DFT results

Task: estimate the GGA-PBEsol result for MgZnAl4O8 (space group F-43m, #216).
Answer: v_t (polycrystal) 4.970 km s⁻¹ and θ_D from the mean sound velocity 778.5 K

Q: What does CHGNet 0.3.0 (machine-learned potential) give for In2AlGaN4 (space group Pm, #6)?
A: The v_t (polycrystal) is 2.757 km s⁻¹ and the θ_D from the mean sound velocity is 389.2 K.

Task: estimate the PET-MAD-S 1.6 (machine-learned potential) result for TaNb3P4 (space group C2, #5).
Answer: v_t (polycrystal) 3.586 km s⁻¹ and θ_D from the mean sound velocity 471.6 K

Task: estimate the PET-OMat-S+D3(BJ) (machine-learned potential) result for Mg3Sn2SiN6 (space group P31m).
Answer: v_t (polycrystal) 3.831 km s⁻¹ and θ_D from the mean sound velocity 543.2 K

Task: estimate the GGA-PBE result for CuAu-ordered Ga2AsP.
Answer: v_t (polycrystal) 3.156 km s⁻¹ and θ_D from the mean sound velocity 370.0 K

Q: What does PET-OMat-S (machine-learned potential) give for MnFeNi4Pt2 (space group I4/mmm, #139)?
A: The v_t (polycrystal) is 2.787 km s⁻¹ and the θ_D from the mean sound velocity is 397.6 K.

Task: estimate the r²SCAN result for InGaAl2O6 (space group R3, #146).
Answer: v_t (polycrystal) 4.370 km s⁻¹ and θ_D from the mean sound velocity 679.3 K

Q: What does PET-OMat-S (machine-learned potential) give for Ti2TaNiPd2Ge3 (space group Amm2)?
A: The v_t (polycrystal) is 2.502 km s⁻¹ and the θ_D from the mean sound velocity is 336.8 K.

Q: What does PET-OMAD-S (machine-learned potential) give for Sn4Se7S (space group R3m)?
A: The v_t (polycrystal) is 2.026 km s⁻¹ and the θ_D from the mean sound velocity is 226.5 K.

Task: estimate the GGA-PBEsol result for AlGa5N6 (space group P31m, #157).
Answer: v_t (polycrystal) 4.381 km s⁻¹ and θ_D from the mean sound velocity 647.6 K

Task: estimate the MACE-MPA-0 (machine-learned potential) result for Sc3Hf2ZrFeTe2 (space group Amm2, #38).
Answer: v_t (polycrystal) 2.206 km s⁻¹ and θ_D from the mean sound velocity 264.1 K

Task: estimate the PET-OMat-S (machine-learned potential) result for MnFeNiPt5 (space group Immm, #71).
Answer: v_t (polycrystal) 2.340 km s⁻¹ and θ_D from the mean sound velocity 318.5 K

Task: estimate the MACE-MPA-0+D3(BJ) (machine-learned potential) result for ScAlTaNbO8 (space group Cm).
Answer: v_t (polycrystal) 3.508 km s⁻¹ and θ_D from the mean sound velocity 498.1 K

Task: estimate the PET-OMat-S (machine-learned potential) result for ScHfZr2N (space group Cmc21, #36).
Answer: v_t (polycrystal) 2.796 km s⁻¹ and θ_D from the mean sound velocity 346.9 K

Q: What does PET-OMAD-S (machine-learned potential) give for GaAlSeS2 (space group Cm, #8)?
A: The v_t (polycrystal) is 2.791 km s⁻¹ and the θ_D from the mean sound velocity is 343.3 K.

Q: What does MACE-MPA-0 (machine-learned potential) give for HfTiV2O8 (space group Pm, #6)?
A: The v_t (polycrystal) is 2.533 km s⁻¹ and the θ_D from the mean sound velocity is 324.5 K.

Task: estimate the r²SCAN result for Cs2BrCl (space group Fm-3m, #225).
Answer: v_t (polycrystal) 1.501 km s⁻¹ and θ_D from the mean sound velocity 147.8 K

Task: estimate the MACE-MPA-0 (machine-learned potential) result for HfTiNb4Mn2P4 (space group Pm, #6).
Answer: v_t (polycrystal) 3.141 km s⁻¹ and θ_D from the mean sound velocity 426.8 K

Q: What does MACE-MPA-0+D3(BJ) (machine-learned potential) give for SnSi3O8 (space group Immm, #71)?
A: The v_t (polycrystal) is 5.519 km s⁻¹ and the θ_D from the mean sound velocity is 875.7 K.

Q: What does MACE-MPA-0 (machine-learned potential) give for Hf4TaVNb2N8 (space group Fmm2, #42)?
A: The v_t (polycrystal) is 3.589 km s⁻¹ and the θ_D from the mean sound velocity is 534.4 K.

Q: What does SevenNet-0 (machine-learned potential) give for Mg2SiGeAs4 (space group I-4)?
A: The v_t (polycrystal) is 2.119 km s⁻¹ and the θ_D from the mean sound velocity is 243.5 K.

Q: What does SevenNet-0 (machine-learned potential) give for BaCaPt3O8 (space group R3m)?
A: The v_t (polycrystal) is 2.141 km s⁻¹ and the θ_D from the mean sound velocity is 292.8 K.

Q: What does GGA-PBEsol give for LaYP2O8 (space group I-4m2)?
A: The v_t (polycrystal) is 3.233 km s⁻¹ and the θ_D from the mean sound velocity is 462.7 K.

Task: estimate the DFT-LDA result for CsPbBr2Cl (space group P4/mmm, #123).
Answer: v_t (polycrystal) 1.427 km s⁻¹ and θ_D from the mean sound velocity 142.9 K